Simulation summary

LAK on r2SCAN geometries gives an O atom (bonded to 4 In; 3.87 Å from the defect) at interstitial H (charge -1; as H on metal; nearest metals In at 2.0 Å, In at 2.1 Å, In at 2.1 Å, In at 2.4 Å and In at 4.0 Å) in amorphous In-Ga-O with In:Ga = 3:1 (remark: such values missed their lab check; a learned potential made the glass; usually not the lowest form at this charge) a ¹⁷O QCC (C_Q) of 1.48 MHz.
HSE06 ΔSCF on r2SCAN+rVV10 geometries predicts that a surface Al atom (bonded to 5 O; 2.4 Å below the adsorbate-free surface's top heavy atom) beside reacted BCl3 (split into BCl2 (on Al and O) and Cl (on Al)) on bare a-Al2O3 (adsorption density 0.90 nm⁻²) (remark: its lab check passed, but had no case like this; one small patch, and a learned potential made the glass; other products may be lower) has an aluminum 2p3/2 core-electron binding energy shift (ΔCEBE) from the same level in the substrate of 0.05 eV.
DFT-r2SCAN gives Se on As's site next to interstitial H in zinc-blende GaAs in F-43m (charge 0, C3v symmetry, local vibrational mode: the highest of 2, mainly a stretch of Ga-H) a H→D isotope shift of the defect's harmonic vibrational frequency of -496.7 cm⁻¹ and a H/D wavenumber ratio in the harmonic approximation on deuteration of the defect of 1.407.
rev-vdW-DF2 predicts that the band of the bend of OH bonded to Hf and Si (one mode per cell) at the reacting site before the step O-Hf(OMe)3* + H2O → O-Hf(OH)(OMe)2* + MeOH (earlier: Hf(OMe)4 monomer binds at O-H and loses OMe as MeOH) on hydroxylated (101) face of α-cristobalite SiO2 with 4.9 OH nm⁻² present as single silanols (1.6 nm² surface cell) (remark: such values missed their lab check in r2SCAN+rVV10) has a harmonic normal-mode frequency of 947 cm⁻¹.
DFT-HSE06 gives Mg_i in triclinic ordered GeSe0.25S0.75 in P-1 (ordered phase of the alloy) (remark: a lower state may be missing; the guest may have taken a host atom's site; this method missed its lab check) a transition level ε(0/2+) measured from the VBM of 0.74 eV and a transition level ε(0/2+) measured down from the CBM of 0.90 eV.
rev-vdW-DF2 predicts that an ordered monolayer of the silanetriol C10H7F17O3Si (O-H* + R-Si(OH)3 → O-Si(OH)2R* + H2O, R = 1H,1H,2H,2H-perfluorodecyl) on hydroxylated (-111) surface of monoclinic HfO2, with 2.3 terminal and 2.3 bridging OH per square nanometre (2.29 molecules/nm², 1 per cell) (remark: not checked against measurements; the silanes aren't cross-linked; protons moved, so the layer isn't quite the equation's product; includes a rearrangement of the surface) has an average reaction energy per adsorbate (uncoated surface and gas as reference, negative = favourable) of -2.06 eV and an area-normalised energy of reaction between the uncoated substrate and the vapour (negative when exothermic) of -4.7 eV/nm².
DFT-HSE06 gives V_O + F near the interface of o-Hf0.5Zr0.5O2(100) on amorphous SiO2 (5.7 Å into the a-SiO2 from interface 1) (remark: one site in one model; not checked against measurements) a fluorine binding energy (positive when bound, relative to the free atom) for a charge-conserving reaction at q = 0 of 4.48 eV and a binding energy (positive if bound) relative to a free F atom (Fermi level at the CBM of orthorhombic Hf0.5Zr0.5O2) of 4.85 eV.
HSEsol predicts that the Al_Ge–Ga_Ge center in rutile germanium dioxide in P42/mnm (ground-state structure at each charge state q) (remark: not checked against measurements) has a relaxation volume in charge state 0 of 3.8 Å3.
ωB97M-V/SMD//B3LYP-D4 predicts that the first intermediate in the aqueous cleavage of the Ge-Ge bond of Ge(OH)-Ge at a corner of a ten-atom cage cut from germanium and capped with H, as on a (111) face (a cluster model of germanium) by HF2⁻ (3 further explicit waters, etchant at 1 mol/L, associative path; at this point: adduct) has a Wiberg bond order between the central Ge and the leaving Ge of 0.85, a charge of the central Ge in Knizia's intrinsic atomic orbital scheme of 0.58 e, an IAO-derived partial atomic charge on the Ge being displaced of 0.03 e and a new-bond Ge–F Wiberg index of 0.26.
PBE0-D3(BJ)/SMD//B3LYP-D4 predicts that the aqueous oxidation of the Ge-Sn bond of Ge(OH)3-SnH3 (a cluster model of GeSn) by peracetic acid (3 further explicit waters, etchant at 1 mol/L, multistep oxidation) (remark: this method missed its lab check) has a relative Gibbs energy of the intermediate adduct (25 °C, separated reactants taken as zero) of 39.0 kJ mol⁻¹ and a ΔG_TS2 relative to the separated reactants, concerted Sn-O formation, Ge-Sn and O-O scission and 2 H transfers, 25 °C of 81.9 kJ mol⁻¹.
r2SCAN+rVV10 gives a gain peak (mostly the C-O stretch of CO bonded to Co and Ir) in the infrared difference spectrum (after less before, reacting groups only, field normal to the surface, 20 cm-1 line width) of the step CoCp(CO)2 → Co(C5H5)(CO)* + CO* on clean Ir(111) (1.0 nm² surface cell) (remark: not checked against measurements; the product may have lower forms) a per-cell gain in infrared absorption intensity, given as that of one equally tall line of 70 km/mol.
DD-PBE0 on r2SCAN geometries predicts that interstitial Rh in amorphous As2Se3 (+3 charge state, Fermi level at the middle of the gap, averaged over supercells using the most stable site in each) (remark: not checked against measurements; a learned potential made the glass; the guest binds to a flaw of the glass in some cells) has an E_sol vs. isolated Rh atom of -4.30 eV.
optB88-vdW//rev-vdW-DF2 gives (CH3)2NNH2 adsorbed on the (0001) surface of ruthenium precovered with 1.3 hfac per nm² (1.59 nm² cell, hfac: hexafluoroacetylacetonate) (remark: the same calculation in rev-vdW-DF2 missed its lab check on clean surfaces) a binding energy to the surface (negative if bound) of -2.52 eV.
r2SCAN+rVV10 gives the band of the symmetric As-H stretch of AsH2 bonded to Si (one mode per cell) at the reacting site after the step AsH3(g) → AsH2* + H* (at an adatom and the nearest rest atom (bare Si and bare Si)) on clean Si(111)-2×2 with adatoms (1.5 nm² surface cell) (remark: the product may have lower forms) a harmonic normal-mode frequency of 2162 cm⁻¹, an anharmonic wavenumber estimated from a Morse potential of 2085 cm⁻¹ and a harmonic frequency with H replaced by D of 1539 cm⁻¹.
r2SCAN on r2SCAN+rVV10 geometries predicts that a freestanding (001)-oriented Hf0.5Zr0.5O2 thin film 6 cation layers thick, cut from the ferroelectric orthorhombic Pca2_1 phase (P ∥ c, Hf/Zr layer-ordered, 1×2 supercell, passivated by 2 OH⁻ on the +P face and 2 H⁺ on the −P face, 2 Ga_Hf + 1 V_O per 53 Å², dopants in the central layers) (remark: not checked against measurements; the doped film is only metastable; includes a lasting rearrangement of the host; includes a rearrangement of a face; sensitive to the arrangement of H; its sign can depend on which middle layer the dopants took) has a change in E_vac(positive polar face) − E_vac(negative polar face) due to doping of -1.11 eV.
optB88-vdW//rev-vdW-DF2 predicts that the reaction WO2Cl2(g) + 3/2 HCHO(g) → W(s) + 3/2 CO2(g) + 2 HCl(g) + 1/2 H2O(g) (remark: this method missed its lab check, putting depositions too far uphill) has an electronic reaction energy ΔEr of 0.56 eV, a reaction free energy at 200 °C with each gas at 1 bar of -0.25 eV, a reaction free energy at 300 °C with each gas at 1 bar of -0.41 eV and a reaction free energy at 400 °C with each gas at 1 bar of -0.56 eV.
optB88-vdW//rev-vdW-DF2 predicts that bond scission in Si3H8* yielding SiH3SiHSiH3* + H* on Si-terminated NiSi2(111) after adsorption of an additional 15.6 Si atoms nm⁻² (supercell area of 1.15 nm²) (remark: the same calculation in rev-vdW-DF2 missed its lab check on clean surfaces' barriers) has an activation energy from the adsorbed reactant of 0.73 eV and a TS energy vs. gas-phase reactant of 0.19 eV.
rev-vdW-DF2 gives the transition state for inward diffusion of H at Ti5Si3(0001) with mixed Si/Ti termination (H adlayer at 10.4 atoms nm⁻², 5 per cell, its weakest-bound atom between the most stable site no deeper than 2.15 Å and the most stable site 2.15–4.3 Å deep, other adatoms left on the surface) a lower of the two H vibrational frequencies perpendicular to the path (host atoms fixed) of 1447 cm⁻¹ and a higher frequency of the two H modes orthogonal to the reaction coordinate in a rigid host of 1468 cm⁻¹.
r2SCAN with half a core hole gives an O atom (neighbours Zn at 1.98 Å (which has 4 O), Zn at 2.00 Å (4 O), Zn at 2.16 Å (4 O), In at 2.20 Å (5 O); 1.61 Å from the defect) at an O vacancy (charge +2; the missing O was bonded to 1 In and 3 Zn; nearest metals Zn at 1.8 Å, Zn at 2.0 Å, In at 2.7 Å, Zn at 2.7 Å and In at 3.3 Å) in amorphous In-Zn-O with In:Zn = 2:1 (broadened by 1 eV, energy scale aligned to the experimental peak of ZnO) (remark: not checked against measurements; a learned potential made the glass) an O K-edge σ_abs at peak 1 of 2 of 1.25 Mb and a σ_peak (O K-edge, 2nd of 2 peaks) of 1.09 Mb.
r2SCAN+rVV10 predicts that one H2 molecule on free-standing monolayer 1H-MoS2 with a vacancy of one Mo and three of its S neighbours (cut from the upper face) (remark: r2SCAN+rVV10 missed its lab check on the few such cases measured; the defect has reconstructed, with an atom moved to another site) has a signed depth of the upper-side physisorption well (negative if bound) of -0.065 eV.
rev-vdW-DF2 gives the band of the scissor of CH2 bonded to C and two Mo (one mode per cell) at the reacting site after the step Et* → CH2=CH2* + H* (earlier: Et is adsorbed alone) on clean Mo(110) (1.1 nm² surface cell) (remark: such values missed their lab check in r2SCAN+rVV10; the product may have lower forms) a harmonic normal-mode frequency of 1354 cm⁻¹.
rev-vdW-DF2 gives the reaction Rh(CH2CHCHCH2)(Cp)* + O* → Rh(CH2CHCCH2)(Cp)* + OH* on Rh(211) precovered with 7.9 O per nm² (1.78 nm² cell) (remark: this method missed its lab check on clean surfaces' barriers; the layer rearranges into a higher form than its reference, and a lower one may exist; the barrier may be too high, as the path starts above the reactants' lowest state) an Ea relative to separately adsorbed reactants of 1.58 eV.
LAK on r2SCAN geometries gives an H atom (neighbours Zn at 1.68 Å (which has 3 O), Zn at 1.70 Å (3 O); nearest O at 2.45 and 2.54 Å) at interstitial H (charge -1; as H on metal; nearest metals Zn at 1.7 Å, Zn at 1.7 Å, Zn at 2.6 Å, Ga at 2.7 Å and Zn at 2.7 Å) in amorphous Ga-Zn oxide (Ga:Zn = 1:2) (remark: such values missed their lab check, which had only other elements; a learned potential made the glass; usually not the lowest form at this charge) an electric quadrupole coupling constant C_Q of the ²H nucleus of -0.040 MHz and a ηQ of 0.73.
r2SCAN ΔSCF on r2SCAN+rVV10 geometries gives a Cl atom (bonded to 2 Zn of the surface) of reacted BCl3 (split into BCl2 (on O and Zn) and Cl (on Zn)) on bare wurtzite ZnO(10-10) surface (adsorption density 0.75 nm⁻²) (remark: not checked against measurements; other products may be lower) a Cl 2p3/2 core-level shift (CLS) from the line of Cl bound to B in gas-phase BCl3 of -3.11 eV, an initial-state term of ΔEB(Cl 2p3/2) relative to Cl attached to B in BCl3 gas of -1.24 eV and a core-hole screening part of the Cl 2p3/2 CLS relative to Cl bonded to B in an isolated BCl3 molecule of -1.87 eV.
rev-vdW-DF2 predicts that a stack of α-In2Se3 (fourfold side up), α-In2Se3 (fourfold side down) and α-In2Se3 (fourfold side down) (bottom to top) in AcBbA CaAbC BcCaB stacking (sites labeled bottom to top, uppercase for anions and lowercase for cations) (remark: not checked against measurements; rough, as the gap is nearly or fully closed; a negative gap means that bands overlap) has a calculated bandgap of -0.08 eV.
DFT-r2SCAN predicts that Fe_Al in wurtzite aluminum nitride in P63mc (μ_tot(q = +1) = 4 μB, μ_tot(q = 0) = 5 μB) has a mass-weighted structural difference ΔQ = (Σ mi ΔR_i²)^½ between charge states +1 and 0 of 0.89 amu^½ Å and a maximum atomic displacement between charge states +1 and 0 of 0.12 Å.
binary-encounter-Bethe (BEB) theory on G0W0 levels//ωB97X-D3(BJ) gives gaseous ZnCl2(CO) (name: carbonyldichlorozinc) (remark: not checked against measurements) a total ionisation cross section σ_ion for 12 eV electrons of 0.129 Å², a total ionisation cross section σ_ion for 15 eV electrons of 1.58 Å², a total ionisation cross section σ_ion for 20 eV electrons of 4.06 Å², a total ionisation cross section σ_ion for 30 eV electrons of 7.91 Å², a total ionisation cross section σ_ion for 50 eV electrons of 11.3 Å² and a total ionisation cross section σ_ion for 70 eV electrons of 12.1 Å².
DFT-r2SCAN predicts that rock salt Zn0.67Mg0.33O with Se on 2.08% of the anion sites (fully relaxed Zn32Mg16O47Se supercell, one special quasi-random structure) (remark: not checked against measurements) has a lattice parameter a of 4.276 Å.
r2SCAN on HSE06 geometries gives the F_O–Y_Zr center in monoclinic zirconia in P21/c (charge -1, spin 1/2, on the O site with 3 Zr at a mean 2.09 Å, about C1 symmetry, nucleus: Y with 6 O at 2.16 to 2.34 Å and 1 F at 2.24 Å, part of the defect, 4.24 Å from the atom with the most spin) (remark: hardly checked against measurements for such a metal; the isotropic part lacks core polarization) a ⁸⁹Y isotropic hyperfine coupling constant of 0.08 MHz and a ⁸⁹Y dipolar hyperfine coupling constant T (A∥ = A_iso + 2T) of 0.03 MHz.
DFT-r2SCAN gives F_i point defect near the interface of a-HfO2 on a-InGaZn4O7 (1.9 Å into the amorphous HfO2 from interface 1, bonded to 3 Hf at charge +1, bonded to 4 Hf at charge -1, Fermi level at the VBM of amorphous InGaZn4O7, against F2 molecules) (remark: one site in one model; includes a wider rearrangement of the stack; the defect moves or rebonds away from this site; not checked against measurements) a formation energy (q = +1) of -2.22 eV.
DFT-r2SCAN gives AlN with 33.3% cation-site Y doping in the layered-hexagonal (h-BN-type) phase, layers held planar (+3% biaxial strain relative to the wurtzite phase's (0001) plane, one Al32Y16N48 SQS cell) (remark: not checked against measurements) a lattice parameter a of 3.451 Å and a lattice constant c of 4.703 Å.
binary-encounter-Bethe (BEB) theory on G0W0 levels//ωB97X-D3(BJ) gives gaseous In(OH)(Me-amd)2 (name: bis(N,N'-dimethylacetamidinato)(hydroxo)indium) (remark: not checked against measurements) a total ionisation cross section σ_ion for 50 eV electrons of 36.2 Å², a total ionisation cross section σ_ion for 70 eV electrons of 38.6 Å², a total ionisation cross section σ_ion for 100 eV electrons of 37.9 Å², a total ionisation cross section σ_ion for 200 eV electrons of 30.6 Å², a total ionisation cross section σ_ion for 500 eV electrons of 18.3 Å² and a total ionisation cross section σ_ion for 1000 eV electrons of 11.2 Å².